Simulation summary

amorphous In-Zn oxide (In:Zn = 2:1), In atom (bonded to 5 O; 2.43 Å from the defect) at an O vacancy (charge +2; the missing O was bonded to 4 In and 1 Zn; nearest metals Zn at 2.3 Å, In at 2.4 Å, In at 2.4 Å, In at 2.5 Å and In at 2.8 Å) by LAK on r2SCAN geometries (remark: such values missed their lab check, which had only other elements; a learned potential made the glass; includes a lasting rearrangement of the glass; the sign means little, as η is near 1) → C_Q(¹¹⁵In) -292 MHz